Computed values

compound	symmetry	case	theory	calculated energy band gap [eV]
Y5InN6	P2/m	+2.4% biaxial strain in the (010) plane	r2SCAN+D3(BJ)	0.98